{"formula": "Cr + Xe system (two neutral atoms in free space)", "case": "lowest electronic state found, relative to the separated-atom limit", "xc": "scalar-relativistic MP2", "remark": "not checked against measurements", "interaction potential at an internuclear distance of 0.45 Å [eV]": 2820.5, "interaction potential at an internuclear distance of 0.5 Å [eV]": 2049.7, "interaction potential at an internuclear distance of 0.6 Å [eV]": 1113.0, "interaction potential at an internuclear distance of 0.7 Å [eV]": 655.4, "interaction potential at an internuclear distance of 0.8 Å [eV]": 412.0, "interaction potential at an internuclear distance of 0.9 Å [eV]": 269.2}
{"formula": "Ti + Sn system (two neutral atoms in free space)", "case": "lowest electronic state found, relative to the separated-atom limit", "xc": "scalar-relativistic CCSD(T)", "remark": "not checked against measurements", "interaction potential at an internuclear distance of 2 Å [eV]": 1.513, "interaction potential at an internuclear distance of 2.4 Å [eV]": -1.226}
{"formula": "Y + La system (two neutral atoms in free space)", "case": "lowest electronic state found, relative to the separated-atom limit", "xc": "scalar-relativistic Hartree-Fock", "remark": "not checked against measurements", "interaction potential at an internuclear distance of 0.8 Å [eV]": 636.9, "interaction potential at an internuclear distance of 0.9 Å [eV]": 413.2, "interaction potential at an internuclear distance of 1 Å [eV]": 279.2, "interaction potential at an internuclear distance of 1.1 Å [eV]": 191.9, "interaction potential at an internuclear distance of 1.2 Å [eV]": 132.2, "interaction potential at an internuclear distance of 1.3 Å [eV]": 91.46}
{"formula": "He + Ni system (two neutral atoms in free space)", "case": "lowest electronic state found, relative to the separated-atom limit", "xc": "scalar-relativistic LDA", "remark": "not checked against measurements", "interaction potential at an internuclear distance of 1.2 Å [eV]": 1.066, "interaction potential at an internuclear distance of 1.3 Å [eV]": 0.294, "interaction potential at an internuclear distance of 1.4 Å [eV]": -0.018, "interaction potential at an internuclear distance of 1.5 Å [eV]": -0.091, "interaction potential at an internuclear distance of 1.6 Å [eV]": -0.023, "interaction potential at an internuclear distance of 1.8 Å [eV]": 0.067}